DFT results

BiS2 (space group P2_1), (100) slab, top layer S, then S and BiS / r2SCAN+rVV10 / filled surface-state position with respect to the VB maximum: 0.14 eV / average surface stress (fxx + fyy)/2 (positive in tension): 0.0 N/m
CaNiP2O7 (space group P-1), (100) surface, ending in O over O / r2SCAN+U / filled surface-state position with respect to the VB maximum: 0.71 eV / onset of empty surface states below the bulk CB edge: 0.30 eV / average surface stress (fxx + fyy)/2 (positive in tension): 1.1 N/m
type-II clathrate Ge, (110) slab, top layer 2 Ge, then 3 Ge / r2SCAN meta-GGA / filled surface-state position with respect to the VB maximum: 0.21 eV / onset of empty surface states below the bulk CB edge: 0.19 eV / average surface stress (fxx + fyy)/2 (positive in tension): -0.2 N/m
β-TeO3, (11-20) slab, top layer 2 O, then O / r2SCAN meta-GGA / filled surface-state position with respect to the VB maximum: 1.34 eV / average surface stress (fxx + fyy)/2 (positive in tension): -0.2 N/m
SrPO3F (space group P2_1/c), (001) slab, top layer O, then OF / r2SCAN meta-GGA / filled surface-state position with respect to the VB maximum: 0.46 eV / onset of empty surface states below the bulk CB edge: 0.10 eV / average surface stress (fxx + fyy)/2 (positive in tension): 0.6 N/m
alpha-Sr2Cu(BO3)2, (21-1) slab, top layer O (out of BO2), then O (out of BO), B (out of BO), BO (out of BO2) and Sr2O2 / r2SCAN meta-GGA / filled surface-state position with respect to the VB maximum: 0.17 eV / average surface stress (fxx + fyy)/2 (positive in tension): 0.1 N/m
Dy3CoAlS7 (space group P6_3), (10-10) slab, top layer S, then S and Dy / r2SCAN meta-GGA (remark: 4f levels left out) / filled surface-state position with respect to the VB maximum: 0.16 eV / average surface stress (fxx + fyy)/2 (positive in tension): 1.6 N/m
KSb4F13 (space group I-4), (110) slab, top layer a half layer of K, then F / r2SCAN meta-GGA / filled surface-state position with respect to the VB maximum: 0.11 eV / average surface stress (fxx + fyy)/2 (positive in tension): -0.2 N/m
calciborite (CaB2O4), (100) slab, top layer CaO (out of CaO3), then B, 2 O (out of CaO3), B2O2 and CaO3 / r2SCAN meta-GGA (remark: The electron affinity lies outside the usual range, so it may be wrong) / filled surface-state position with respect to the VB maximum: 0.35 eV / average surface stress (fxx + fyy)/2 (positive in tension): 0.4 N/m
CaTiF6 (space group Fm-3m), (111) slab, top layer a half layer of Ca, then 3 F / r2SCAN meta-GGA / filled surface-state position with respect to the VB maximum: 0.23 eV / average surface stress (fxx + fyy)/2 (positive in tension): 0.4 N/m
Mn4B2S6O25 (space group P-3), (10-11) surface, ending in O (out of MnO3) over half a plane of O, S, MnO2 (out of MnO3) and O / r2SCAN+U / filled surface-state position with respect to the VB maximum: 0.78 eV / average surface stress (fxx + fyy)/2 (positive in tension): 0.4 N/m
SrZrSi2O7 (space group P21/c), (30-2) surface, ending in SrZrSiO4 over O / r2SCAN meta-GGA / filled surface-state position with respect to the VB maximum: 0.78 eV / onset of empty surface states below the bulk CB edge: 1.90 eV / average surface stress (fxx + fyy)/2 (positive in tension): -0.7 N/m